DFT results

amorphous InGaZnO4, In atom (bonded to 5 O; 2.80 Å from the defect) at an O vacancy holding two H (charge +2; as one H on metal and a hydroxyl; the missing O was bonded to 1 In and 2 Ga; nearest metals Ga at 1.9 Å, Ga at 2.1 Å, In at 2.3 Å, Zn at 2.9 Å and Zn at 3.1 Å) by r2SCAN (remark: such values missed their lab check, which had only other elements; a learned potential made the glass; includes a lasting rearrangement of the glass) => indium-115 quadrupolar coupling C_Q -256 MHz, quadrupolar asymmetry parameter ηQ 0.66
Ag diffusion along the Σ5 (310)[001] symmetric tilt grain boundary in fcc Cu by PBEsol (remark: the same calculation in r2SCAN missed its lab check) => ΔE_sub of Ag relative to the most stable Ag state there 0.00 eV, E(Ag_Cu + V_Cu pair) − E(most stable Ag state there) 0.61 eV, relative stability of the Ag interstitial/interstitialcy (energy above the lowest-energy Ag state there) 0.26 eV
reaction Ru(chd)(CO)2* → Ru(CO)2* + chd* on Ru/Si-terminated CsCl-type RuSi(110), chd: 1,3-cyclohexadiene by optB88-vdW//rev-vdW-DF2 (remark: the same calculation in rev-vdW-DF2 missed its lab check) => ETS − EIS, with the adsorbed reactant as initial state 1.35 eV
the (103)[010] symmetric tilt grain boundary in C11b WSi2 by PBEsol + Landauer transport (remark: the same calculation in r2SCAN missed its lab check on pure metals' clean boundaries; sensitive to the cell, as the crystal has few channels) => area-normalized resistance 6.16 fΩ m², mean reflection coefficient for electrons 51.2 %, Landauer G/A 0.08312 ×10¹⁵ S/m²
low quartz (silica), Hf_Si-Oᵢ complex, charge -1, spin 1/2, about C1 symmetry, nucleus: Si with 5 O at 1.65 to 1.79 Å, 1.79 Å from the atom with the most spin by HSE06 (remark: the isotropic part lacks core polarization) => eigenvalue of A(²⁹Si) closest to zero 40.7 MHz, intermediate-magnitude principal value of the ²⁹Si hyperfine tensor 44.2 MHz, silicon-29 hyperfine interaction along the principal axis of strongest coupling 45.3 MHz
amorphous gallium zinc oxide with an atomic Ga:Zn ratio of 1:5, Zn atom (bonded to 4 O; 2.81 Å from the defect) at an O vacancy holding one H (charge +1; as H on metal; the missing O was bonded to 1 Ga and 2 Zn; nearest metals Ga at 1.9 Å, Zn at 2.0 Å, Zn at 2.6 Å, Zn at 2.8 Å and Zn at 2.9 Å) by HSE06 on r²SCAN geometries (remark: such values missed their lab check; a learned potential made the glass; includes a lasting rearrangement of the glass) => ⁶⁷Zn C_Q 13.9 MHz
reaction PdO(g) → Pd(g) + O(g) by r²SCAN-D4//ωB97X-D3(BJ) (remark: not checked against measurements) => bond dissociation energy (BDE) at 0 K 2.96 eV
GeH₄ adsorption on clean Ia-3 In₂O₃(111), adsorbed without dissociation, 0.56/nm² by HSE06-D3//r²SCAN+rVV10 (remark: not checked against measurements; at best metastable, as a reacted form is lower in r2SCAN+rVV10) => ΔE_ads (negative means binding) -0.50 eV
clean molybdenum (110) surface, reaction MoCl5 → MoCl4* + Cl* at a full inhibitor layer of 1-hexyne (bound by BuCCH → C6H9* + ½ H2; 5.9 per nm²), 1.54 nm² supercell by rev-vdW-DF2//r²SCAN+rVV10 (remark: not checked against measurements; a structure isn't fully relaxed; the top may be a constrained point on the way into the layer) => saddle-point energy relative to the isolated reactants 2.78 eV
a-Si₃N₄ slab terminated by NH₂ (4.3 nm⁻²) and NH (4.3 nm⁻²), reaction [CH3O3S]* + Ru(EtCp)2 → EtCp* + [CH3O3S]Ru(EtCp) (Ru(EtCp)2 = bis(ethylcyclopentadienyl)ruthenium) at a full inhibitor layer of methanesulfonic acid (bound by MeSO3H + NH2* → CH3SO3* + NH3; 3.4 per nm²), 10 Pa gas pressure, 1.16 nm² cell by transition-state theory on rev-vdW-DF2//r²SCAN+rVV10 (remark: not checked against measurements; from a constrained structure, not a true saddle; its edge-sharing tetrahedra may be unusually reactive; one patch of a glass that a learned potential made; the slab has a lower form; with estimated vibrations) => log10[k(250 °C)/s⁻¹] for the adsorbed precursor state reacting -43.5
amorphous HfO2 with 6.7 F per nm², C atom (bonded to 2 C and N) of intact adsorbed aniline, coverage 0.84 per nm² by r²SCAN on r²SCAN+rVV10 geometries (remark: one small patch, and a learned potential made the glass; the surface is metastable, as it has a lower form) => ground-state Bader charge of C 0.24 e, Bader charge on C in the core-hole state, including the charge of the hole -0.86 e, increase in the adsorbate's Bader electron population with the core hole (an overestimate of the charge transfer) 0.12
aqueous [SiF4(OH)2]²⁻, octahedral, singlet by B3LYP-D4/C-PCM with 12 explicit outer waters => mean Si–F bond distance 1.726 Å, mean bond length ⟨Si–OH⟩ 1.768 Å, number of hydrogen bonds accepted from the solute by outer-shell water molecules 1, number of H-bonds accepted from outer-shell waters 7